Simulation summary

PBEsol run on TaNbGe2Si2 [Cm] finished: mean bond length between the Nb site and its 10 nearest neighbours = 2.727 Å
PBE0 run on orthorhombic perovskite rubidium niobate finished: theoretical band-gap energy = 4.27 eV
PBE run on gold(III) sulfide (Au2S3) [Fdd2, no. 43] finished: ρ = 7.569 g/cm3, average nearest-neighbor distance ⟨dNN⟩ = 2.367 Å, unit cell dimension a = 11.70 Å, cell length b = 14.41 Å, c-axis lattice parameter = 5.105 Å, average distance from the S site to the atoms in its nearest-neighbour shell = 2.399 Å; vs measured: Au2S3 (amorphous): density 8.75 g/cm³
rSCAN run on SnTiS2Se2, sheet (remark: doubtful) finished: work function = 6.23 eV
revTPSS run on cubic perovskite lead hafnate, input space group Pmmm, No. 47 finished: total-energy difference E − E_Pm-3m = 0.00 meV per atom
GW (G0W0@PBEsol) run on zinc blende ZnSe [F-43m, no. 216] finished: theoretical band-gap energy = 2.06 eV; vs measured: band gap 2.67 eV (300 K, direct)
rVV10 run on NbSe4W [P-6m2, no. 187], -4.5% uniaxial strain parallel to [1-100] finished: average volume per atom = 21.6 Å³/atom
HSE06 run on Cl4CsIn [P42/nmc, no. 137], at 4 gigapascals finished: theoretical minimum vertical band gap = 5.024 eV
PET-OMat-S (machine-learned potential) run on As3Ga2In2P [Pm, no. 6], biaxially strained by -1.2% in the (001) plane finished: average volume per atom = 25.3 Å³/atom
PBEsol run on CuRhAl2 [P4/mmm] finished: average volume per atom = 13.1 Å³/atom
LDA run on H6MgTl2Zn [Fm-3m, no. 225], +2.4% biaxial strain parallel to (110), zero out-of-plane strain (remark: doubtful) finished: hole conductivity effective mass (directional harmonic mean) = 0.668 mₑ
PET-OMat-S (machine-learned potential) run on CoPd3Pt4Si8 [Pm, no. 6] finished: lowest Γ-point phonon frequency excluding acoustic modes (imaginary reported as negative) = 30.67 cm^-1